DFT results

Crystal  Symmetry  Method  Largest sphere-integrated Mn moment magnitude [Bohr magnetons]
MnGaF5  Immm, orthorhombic  HSE  4.17